First-principles data

DFT (PBEsol) predicts that Zr2Co2Sn(110) surface [Cmmm] (11.2 Å thick film) has a density of states within about 0.2 eV of the Fermi energy of 1.028 states/eV per atom.
r2SCAN meta-GGA predicts that Bi4Se3O4 [Amm2] has a lattice parameter along the a axis of 8.380 angstrom, a cell length b of 3.925 angstrom and a c-axis lattice parameter of 13.27 angstrom.
HSE06 hybrid DFT predicts that BiGaO3 [Pcca] has a V/N of 14.0 Å3/atom.
DFT (PBEsol) predicts that ThCd2(11-20) surface [P6/mmm] (5.0 Å thick film) has a work function φ of 4.00 eV.
r2SCAN meta-GGA gives the (100) surface of Ga5Al7 [C2/m] (19.7 Å film) a work function φ of 4.25 eV.
r2SCAN meta-GGA gives Pb substituting for Al in Zr5AlC2 [P-6m2] (1 in 4) an energy of substitution of -0.45 eV.
BEEF-vdW predicts that Co3Al2B2(100) surface [Cmmm] (4.4 Å thick film) has a density of states within about 0.2 eV of the Fermi energy of 0.849 states/eV per atom, an electron spin polarization in an energy window around EF of -29.26 % and a maximum local spin moment of 1.200 μB.
r2SCAN meta-GGA predicts that a Si-for-Ge substitution (12-fold site) in Ta8Ge5 [R-3m] (site fraction 1/10) has a lattice parameter along the a axis of 5.585 angstrom, a c-axis lattice parameter of 25.79 angstrom, an average of the 12 shortest interatomic distances from the doping site of 2.757 angstrom and a per-atom volume change ΔV/V0 of -0.533 %.
r2SCAN meta-GGA gives TaCr2 [Fd-3m] a density of states within about 0.4 eV of the Fermi energy of 0.942 states/eV per atom.
HSE06 hybrid DFT predicts that a neutral Se vacancy in Ba3Cu2Fe2O5Se2 [I4/mmm] (28-atom cell, from the pure elements) (remark: not the ground state; doubtful: it includes the strain energy of another functional's geometry) has an energy of formation of 3.03 eV.
r2SCAN+rVV10 gives the (001) surface of Mn2CuAs2O8 [P-1] (12.3 Å film) a net spin moment of 0.85 Bohr magnetons per atom.
HSEsol gives VW8(110) surface [I4/mmm] (19.9 Å thick film) a calculated electronic band gap of 0.00 eV.